[DFT-PBEsol] rock-salt SiC (remark: doubtful: it includes the strain energy of another functional's geometry): formation energy per atom = 0.39 eV/atom; vs measured: SiC (phase not stated): formation enthalpy = -65.3 kJ/mol (298 K)
[PBEsol+D3(BJ)] rhombohedral NaLiBi2O6 [R3, no. 146]: formation energy per atom = -1.29 eV/atom
[DFT (LDA)] trigonal Zn5HgS3Te3 [P3m1, no. 156]: formation energy per atom = -0.41 eV/atom
[DFT-r2SCAN] rhombohedral GeSi9 [R3m, no. 160] (remark: doubtful: it includes the strain energy of another functional's geometry): formation energy per atom = 0.01 eV/atom
[DFT-PBEsol] rhombohedral Ga4AlN5 [R3m, no. 160]: formation energy per atom = -0.79 eV/atom
[DFT-PBE] monoclinic TaMoO4 [P2_1/c, no. 14] (remark: doubtful: it includes the strain energy of another functional's geometry): formation energy per atom = -2.23 eV/atom
[PBE+U] monoclinic BaCrFeO4 [Cm, no. 8]: formation energy per atom = -2.24 eV/atom
[SevenNet-0 (machine-learned potential)] rhombohedral SnGeC8 [R3m, no. 160]: formation energy per atom = 1.02 eV/atom
[rev-vdW-DF2] orthorhombic Al3P5N8 [Pmm2, no. 25]: formation energy per atom = 0.02 eV/atom
[revPBE+SOC] trigonal Ge11Si [P3m1, no. 156] (remark: doubtful: it includes the strain energy of another functional's geometry): formation energy per atom = 0.03 eV/atom
[DFT-PBEsol] hexagonal MgHfSi [P6_3/mmc, no. 194]: formation energy per atom = -0.20 eV/atom
[DFT-PBE] hexagonal Dy2Sm3Mn3C [P6_3/mcm, no. 193]: formation energy per atom = 0.20 eV/atom
[DFT-PBEsol] tetragonal Sr2TiRuO6 [I4/m, no. 87] (remark: doubtful: it includes the strain energy of another functional's geometry): formation energy per atom = -2.62 eV/atom
[DFT-PBE] La2RuMnO6 [Fm-3m] (remark: doubtful: it includes the strain energy of another functional's geometry): formation energy per atom = -2.20 eV/atom
[DFT-PBEsol] orthorhombic BaCaAl8 [Cmmm, no. 65]: formation energy per atom = -0.23 eV/atom
[SevenNet-0 (machine-learned potential)] cubic KBi2 [Fd-3m, no. 227]: formation energy per atom = -0.32 eV/atom
[SCAN] HfWSn2O8 [Pmmm] (remark: doubtful: it includes the strain energy of another functional's geometry): formation energy per atom = -2.32 eV/atom
[DFT (LDA)] monoclinic Mg2ZnS2Se [Cm, no. 8]: formation energy per atom = -1.20 eV/atom
[DFT-r2SCAN] orthorhombic TiZrO4 [Cmmm, no. 65] (remark: doubtful: it includes the strain energy of another functional's geometry): formation energy per atom = -3.51 eV/atom; vs measured: TiZrO4 (Pbcn): formation enthalpy = -2024.1 kJ/mol, or -3.4964 eV/atom (298 K)
[DFT-PBE] fluorite TiO2: formation energy per atom = -2.76 eV/atom; vs measured: TiO2 (tetragonal (γ)): formation enthalpy = -944 kJ/mol (298 K)
[revPBE] tetragonal Sr2TiPbO6 [P4/mmm, no. 123]: formation energy per atom = -2.26 eV/atom
[DFT-PBEsol] rhombohedral Sn2ZrNbO6 [R3m, no. 160]: formation energy per atom = -2.22 eV/atom
[LDA+SOC] orthorhombic Pb3Sn3STe5 [Pmmm, no. 47] (remark: doubtful: it includes the strain energy of another functional's geometry): formation energy per atom = -0.28 eV/atom
[SevenNet-l3i5 (machine-learned potential)] tetragonal Ba2ZrSnO6 [P4/mmm, no. 123]: formation energy per atom = -2.73 eV/atom